DFT results

derived from G₀W₀@r²SCAN gives zinc-blende indium phosphide a calculated E_g^QP (G₀W₀) of 1.45 eV. As measured, it has a band gap of 1.35 eV (cubic (-43m)).
r²SCAN with independent particles and HSE06's gap gives KCuTiTe3 (potassium copper titanium telluride) [C2221] a maximum theoretical power conversion efficiency (PCE) of a solar absorber layer 50 nm thick of 16.6 %.
r²SCAN+U predicts that Li3CoF5 (lithium cobalt fluoride) [P21] has a largest local moment of 2.64 Bohr magnetons, a magnetic polarization J of 0.00 T and an energetic preference for ferromagnetism over the lowest-lying alternative ordering of -1.1 meV per magnetic atom.
r²SCAN predicts that SrHg2Tl [P4/mmm] has an E_form of -0.4 eV per atom.
r²SCAN gives potassium perrhenate [C2/m] a calculated E_gap of 4.7 eV.
HSE gives antiperovskite Sr3SbN [Pm-3m] a cell volume per atom of 28 Å³ per atom.
r²SCAN+rVV10 predicts that ZnI2 [P-4m2] has a net magnetic moment μ of 0.0 μ_B/atom.
r²SCAN predicts that Li2PtP (lithium platinum phosphide) [P3m1] has an electrical resistivity at 300 K of 20 μΩ cm.
r²SCAN gives KNaCdO2 (potassium sodium cadmium oxide) [C2/c] a conduction-band effective mass of 0.38 m₀.
PBEsol, for the best-conducting or the mean polarisation gives intermetallic ScSn3 [Cmcm] (wavelength: 633, thickness: 10) a lowest plasmon energy ħω_p (highest-conductivity or averaged polarization) of 14.05 eV.
r²SCAN+rVV10 gives NaTe3 (sodium telluride) [P4/nmm] an E_form of -0.4 eV per atom. When NaTe3 (P-3c1) is measured, the formation enthalpy is -50.3 kcal/mol (298 K).
r²SCAN gives ThRh2Si2 [I4/mmm] a solar absorptance α_s (flat surface) of 45 %, a plasmonic figure of merit −ε′/ε″ at 633 nm of 0.00, a spectral reflectance at 633 nm of 49 % and a visible light transmission (VLT) at 10 nm film thickness of 30 %.
vdW-DF-cx gives delafossite CuBO2 a ρ of 5.83 g cm⁻³.
GGA-PBEsol gives perovskite CoMgH3 a net magnetic moment μ of 0.0 μ_B/atom.
a calculation of effective masses (r²SCAN on HSE06's structure, without spin-orbit coupling) predicts that rubidium calcium tantalate [P4/mmm] has an energy separation between the highest and second-highest valence bands at the VBM k-point of 0.00 eV, a smallest splitting between the lowest and next conduction bands near the conduction band minimum of 0.19 eV and a minimum energy spacing between the highest and second-highest valence bands near the band edge of 0.00 eV.
r²SCAN+rVV10 predicts that MnVTe2 (manganese vanadium telluride) [R-3m] has a conduction-band effective mass of 0.27 m₀.